Within r2SCAN, the (010) surface of La2Co2Rh3B4 (Fmmm) is found to have a workfunction of 2.72 eV. Within r2SCAN, the (10-1) monoclinic ThNb2C2 surface (C2/c) is found to have a workfunction of 3.42 eV. the (30-1) monoclinic Y5Au2 surface (C2/c) was studied in r2SCAN, where its workfunction equals 3.10 eV. The (001) surface of Hf2TiN3 (I4/mmm) was studied in r2SCAN, where its workfunction equals 2.15 eV. Within r2SCAN, the (211) tetragonal VRh8 surface (I4/mmm) is found to have a workfunction of 4.63 eV. Within r2SCAN, the (111) orthorhombic Y3Au surface (Pnma) is found to have a workfunction of 2.96 eV. Within r2SCAN, the (10-12) hexagonal Y10NiAl3 surface (P63/mmc) is found to have a workfunction of 3.43 eV. Within r2SCAN, the (201) orthorhombic ScRuSi surface (Pnma) is found to have a workfunction of 3.81 eV.